Simulation summary

Crystal; Space group; Method; Remark; Energy of mixing from KHSe and KHS in the Cc structure [meV/atom]
K4H4SeS3; P1; HSE; doubtful: it includes the strain energy of another functional's geometry; 0.237